DFT results

## Cs3Sn2I5Cl2 in I4/mmm, no. 139
r²SCAN+rVV10 results
E_form: -1.31 eV/atom

## HoNi4Cd in F-43m, no. 216
r2SCAN meta-GGA results
E_form: -0.35 eV/atom